First-principles data

| Formula | Case | Functional | Remark | Shift of the onset of the O K-edge absorption (relative to the same atom without the defect) [eV] | Shift of the centroid of the O K-edge absorption (relative to the same atom without the defect) [eV] |
|---|---|---|---|---|---|
| melt-quenched amorphous InGaZnO4 (quench rate 3 K/ps) | O atom (neighbours Ga at 1.88 Å (which has 4 O), Ga at 1.88 Å (5 O), In at 2.07 Å (5 O); 3.93 Å from the defect) at an O vacancy (charge 0; the missing O was bonded to 2 In, 1 Ga and 1 Zn; nearest metals Zn at 1.5 Å, In at 1.9 Å, Ga at 2.1 Å, In at 3.0 Å and Ga at 3.6 Å) | r²SCAN with half a core hole | such values missed their lab check; a learned potential made the glass; includes a lasting rearrangement of the glass | 0.14 | 0.01 |